Calculated properties

Crystal, Symmetry, System, Functional, Remark, Result, observed
ordered W₀.₅Mo₀.₅N, P3m1, -, DFT-PBE, doubtful: it includes the strain energy of another functional's geometry, enthalpy of formation -0.46 eV/atom, -
In2Ga2AlAs5, R3m, "(11-20) surface, 6.2 Å film", DFT-PBEsol, -, theoretical Eg^dir 0.532 eV, -
tetragonal LaC₂, -, "(001) face, 13.1-Å-thick slab", DFT-PBEsol, -, electronic DOS in a window of about ±0.2 eV centered on the Fermi energy 0.335 states/eV per atom, -
LaScO₃, C2/m, -, DFT-r2SCAN, -, enthalpy of formation -3.69 eV/atom, -
ordered In₀.₅Ga₀.₅N, -, "(11-20) slab, around 8 Å in thickness, indices relative to the ordered structure's axes, outermost In exchanged for Sb", DFT-PBE, -, E_vac − E_VBM 4.98 eV, -
ordered Mg₀.₂Cd₀.₈Se₀.₆Te₀.₄, R3m, "(11-20) face, 8.8-Å-thick slab", LAK, -, conduction band minimum below the vacuum level 3.74 eV, -
Ga3PAs2, Imm2, "(010) surface, 18.0 Å film", DFT-PBE, -, E_surf 0.57 J m-2, -
NbRu₂Al, P4/mmm, "(110) face, 4.4-Å-thick slab", DFT-PBE, -, work function Φ 4.55 eV, -
AuCu₅, -, "(001) slab, t_film ≈ 13 Å, surface ∥ parent {111}_cubic, outermost Cu → Ni", WC, -, magnetic moment 0.18 μ_B/atom, -
defect stannite ZnIn₂Se₄, -, "(101) face, 5.2-Å-thick slab", DFT-PBE, -, E_surf 0.29 J m-2, -
Li₂Ag₂SO, Immm, -, revPBE+D3(BJ), -, hole effective mass (harmonic mean over directions) 0.949 m₀, -
ordered Zr₀.₂₅Hf₀.₇₅O₂, Pmmm, "neutral oxygen vacancy (site 1 of 4), 24-site supercell, all Δμ = 0 relative to the elemental phases", DFT-PBEsol, -, formation energy 7.02 eV, -
Al₂NP, R3m, "germanium-for-phosphorus substitution, 1 out of 7", PBE+D3(BJ), -, substitutional energy 2.08 eV, -
Sc₂TiSiO₇, Cm, "(010) face, 4.4-Å-thick slab", MACE-MPA-0 (machine-learned potential), -, E_surf 1.42 J m-2, -
Zr₂Ta₅C₇, C2/m, "phosphorus-for-carbon substitution (site 3 of 4), 1 out of 21", DFT-r2SCAN, -, substitutional energy 1.55 eV, -
MoN, P6₃/mmc, "bismuth-for-molybdenum substitution (site 1 of 2), 1 out of 16", LAK, -, electronic DOS in a window of about ±0.4 eV centered on the Fermi energy 0.370 states/eV per atom, -
PbBr₂, P-3m1, "two-dimensional structure, 1L", PBE0@PBE, -, E_vac − E_VBM 8.02 eV, -
tetragonal ZrO₂, -, "(100) face, 3.6-Å-thick slab", PET-OMAD-S (machine-learned potential), -, E_surf 0.95 J m-2, "ZrO2 (tetragonal, P42/nmc): mean surface energy = 0.9 J/m² (nanostructure, surface enthalpy, nanocrystalline samples, area from XRD crystallite size, oxide melt solution calorimetry)"
hexagonal NiSe, P63/mmc, "(10-10) surface, 12.5 Å film", DFT (LDA), -, E_surf 0.77 J m-2, -
Co₂GaAl₂, P3m1, "zinc-for-aluminum substitution (6-fold site), 1 out of 12", DFT (LDA), -, electronic DOS in a window of about ±0.4 eV centered on the Fermi energy 0.743 states/eV per atom, -
CoAl₂, P2/m, "(001) face, 6.3-Å-thick slab", DFT (LDA), doubtful: it includes the strain energy of another functional's geometry, E_surf 2.01 J m-2, -
Au6CdZrSeS5, P1, -, PBE0@PBE, -, theoretical energy band gap 1.80 eV, -
ordered Li₃Sb₀.₅As₀.₅, R-3m, "(10-10) face, 3.9-Å-thick slab", DFT-PBEsol, -, theoretical energy band gap 0.25 eV, -
Ag2GeWSe6, R3, -, DFT-PBEsol, -, a-axis lattice constant 6.533 Å; lattice constant c 17.91 Å, -
ordered AlP₀.₇₅As₀.₂₅, Amm2, "sulfur-for-phosphorus substitution (site 2 of 2), 1 out of 18", DFT-r2SCAN, -, a-axis lattice constant 3.901 Å; lattice constant b 7.802 Å; lattice constant c 11.05 Å; average bond length at the dopant site (4 nearest neighbors) 2.448 Å; ΔV_atom/V_atom -0.407 %, -
ordered Sn₀.₅Si₀.₅O₂, Cmmm, "(010) face, 9.7-Å-thick slab", DFT-PBEsol, -, theoretical energy band gap 1.31 eV, -
CsPbBr₃, Pnma, "(010) face, 9.0-Å-thick slab", revPBE, -, conduction band minimum below the vacuum level 2.58 eV, -
B20 NiSi, -, "(001) face, 11.3-Å-thick slab", AM05, -, work function Φ 4.62 eV, NiSi (Pnma): work function = 4.84 eV
HfZrPtS6, -, "neutral Hf-on-Pt antisite in a sheet, 36-atom cell", DFT-PBE, -, conduction band minimum below the vacuum level 5.17 eV, -
Ga2NP, P3m1, "neutral Ga-on-P antisite (site 3 of 3), 36-atom cell, from the pure elements", DFT-PBEsol, -, formation energy 2.06 eV, -
ordered YSc₀.₅In₀.₅N₂, Cm, "barium-for-yttrium substitution (site 2 of 2), 12.5% Ba substitution", DFT-r2SCAN, -, total spin moment per cell 0.930 μ_B; largest on-site spin moment 0.255 μ_B, -
ordered PtGe₀.₅Si₀.₅, P2₁/m, "zinc-for-platinum substitution (site 2 of 2), 12.5% Zn substitution", DFT-PBE, -, electronic DOS in a window of about ±0.4 eV centered on the Fermi energy 0.321 states/eV per atom, -